First-principles data

[PET-OMat-S (machine-learned potential)] tetragonal Ti2Ge [I4/mmm, #139], (001) slab, 14.3 Å film: surface energy per unit area = 1.4 J/m2
[GGA-PBEsol] trigonal In2Ga2PSb3 [P3m1, #156], (11-20) slab, 10.8 Å film: surface energy per unit area = 0.4 J/m2
[GGA-PBEsol] orthorhombic Fe5Si [Cmmm, #65], (010) slab, 11.8 Å film: surface energy per unit area = 3.1 J/m2
[GGA-PBEsol] trigonal ScPbIO6 [P312, #149], (11-20) slab, 8.1 Å film: surface energy per unit area = 1.0 J/m2